Simulation summary

Calculations on the (10-10) surface of Nb2GaC MAX phase (P63/mmc) with DFT (r2SCAN) yield an electron work function of 4.07 eV.
Calculations on BaSrZrNbO6 (F-43m) with r2SCAN+rVV10 yield a volume per atom of 13.9 Å3/atom.
Calculations on Ag2InGaS4 (I-4) with the study of doping limits (r2SCAN, against HSE06's band edges) yield a CBM energy minus n-type Fermi-level pinning energy of 0.18 eV.
Calculations on Fe7Tc(PO4)8 (Pm) with r2SCAN+U (remark: the magnetic order is undecided) yield a net magnetization of 0.02 Bohr magnetons per atom.
Calculations on v_O (q = 0) in thortveitite (Sc2Si2O7) (C2/m) with DFT (r2SCAN) yield a total magnetic moment change ΔM upon vacancy formation of 0.00 μB.
With DFT (r2SCAN), we obtain for a neutral Mg vacancy in chalcopyrite MgSiP2 (I-42d) (Mg-rich) an energy of formation of 4.29 eV.
Calculations on CdTe with hybrid DFT (HSE06) yield a theoretical E_g (direct) of 1.56 eV. When it is measured, the band gap is 1.47 eV (zinc blende, 298 K).
Calculations on interstitial Zn in Cu2HgSnSe3S (Cm) with the study of a defect (r2SCAN, against HSE06's band edges) yield a defect formation energy for a midgap Fermi level, minimized over the allowed atomic chemical potentials of 1.49 eV and an interstitial formation energy at mid-gap (elemental reference) of 0.23 eV.
Calculations on β-PdCu with DFT (PBEsol) yield a net magnetization of 0.00 Bohr magnetons per atom.
With DD-r2SCANH with spin-orbit coupling, we obtain for Sr2PoO (P4/nmm) a theoretical band gap of 2.53 eV.
With r2SCAN+rVV10, against HSE06's band edges, we obtain for Bi_S in Mg2Cd3TeS4 (I-4m2) a donor CTL below the CB minimum of 1.56 eV, a defect acceptor level above the valence band edge of 0.92 eV and a depth ΔE of the deepest defect level from the closer of E_c and E_v of 0.86 eV.
Calculations on Sc2GeTe4 (C2/m) with DFT (r2SCAN) yield an E_form of -1.00 eV atom⁻¹.
With DFT (r2SCAN), we obtain for PtAg8 (I4/mmm) a shear modulus μ of 36 GPa and a Young modulus of 97 GPa.
Calculations on a (130) slab of Ti3RhN (Cmcm) with RPBE yield a RPBE E_ad(CO) of -1.827 eV.
Calculations on CaWF6 (R-3) with r2SCAN+U (remark: the magnetic order is undecided) yield a net magnetization of 0.25 Bohr magnetons per atom.
Calculations on a (0001) slab of Nb4AlC2 (P63/mmc) with the study of adsorption in HSE06+D4 (starting from r2SCAN's structures) yield a hydrogen adsorption energy E_ads at the HSE06-D4 level of -1.66 eV, a chlorine adsorption energy E_ads at the HSE06-D4 level of -3.11 eV and a hydrogen adsorption energy minus chlorine adsorption energy using HSE06 with the D4 dispersion correction of 1.46 eV.
Calculations on a (310) slab of SrMg2V2O8 (I41cd) with DFT (r2SCAN) yield a γ_surf of 1.09 J/m².
Calculations on TaMnAl (Imma) with DFT (r2SCAN) yield a bulk modulus K of 149 GPa.
Calculations on S_i in InSiTe3 (P-31m) with the study of a defect in DD-RSH-CAM (with r2SCAN+rVV10's lattice and size correction) yield a depth of the defect donor level below the conduction band edge (DD-RSH-CAM functional) of 0.60 eV and a deepest defect level from the nearest band edge (DD-RSH-CAM) of 0.47 eV.
Calculations on Co7Ir3 (Amm2) with DFT (r2SCAN) yield a crystallographic density D_x of 13.59 g/cm3, a decomposition energy (negative if stable) of 53 meV/atom, a crystal binding energy relative to isolated atoms of 5.39 eV atom⁻¹ and a N(E_F) of 0.92 per eV per atom.
With r2SCAN+rVV10, we obtain for chalcopyrite LiAlTe2 a crystallographic density D_x of 4.05 g/cm3, a decomposition energy (negative if stable) of -56 meV/atom and a crystal binding energy relative to isolated atoms of 3.42 eV atom⁻¹.
Calculations on Al3AsTe3 (Cm) with hybrid DFT (HSE06) yield a theoretical E_g (direct) of 1.31 eV and a theoretical band gap in the presence of spin-orbit coupling of 1.14 eV.
With hybrid DFT (HSE06), we obtain for CeTi2O5 (Pmmn) a net magnetization of 0.00 Bohr magnetons per atom.
With HSE06+D3, we obtain for Ag3InGa2Se6 (I-4) a theoretical band gap of 1.34 eV.
Calculations on CsAsBr4 (C2/m) with r2SCAN+rVV10 yield a bulk modulus K of 10 GPa.
Calculations on Mn2Ni5Si (Pbam) with DFT (r2SCAN) yield an E_form of -0.35 eV atom⁻¹.
With DFT (r2SCAN), we obtain for VS (P63/mmc) a net magnetization of 0.00 Bohr magnetons per atom.
With the study of a defect in DD-RSH-CAM (on r2SCAN+rVV10's structures), we obtain for F_i in Al2SbAs (P-4m2) an E_A − E_VBM of the defect (DD-RSH-CAM) of 0.50 eV and a deepest defect level from the nearest band edge (DD-RSH-CAM) of 0.50 eV.
Calculations on Ba3(AsO4)2 (R-3m) with hybrid DFT (HSE06) yield a theoretical E_g (direct) of 6.54 eV, a theoretical band gap in the presence of spin-orbit coupling of 6.31 eV, a crystallographic density D_x of 5.55 g/cm3 and a decomposition energy (negative if stable) of -152 meV/atom. As measured, it has a density of 5.612 g/cm³ (trigonal).
Calculations on LuSnF7 (P21/c) with DFT (r2SCAN) yield a theoretical band gap of 5.63 eV.
With r2SCAN+U, we obtain for TlMoF4 (C2/c) an elongation of the equilibrium crystal shape of 1, a Wulff shape flatness of 1.943, a relative area of the most exposed facet family in the Wulff construction of 46 %, an area-averaged γ of the equilibrium crystal shape (ECS) of 0.42 J/m², a formation energy of a 5-nanometer particle of -2.486 eV atom⁻¹ and a Wulff shape sphericity Ψ of 0.84.
With hybrid DFT (HSE06), we obtain for ThSnN (P4/nmm) a crystallographic density D_x of 8.79 g/cm3 and a decomposition energy (negative if stable) of -102 meV/atom.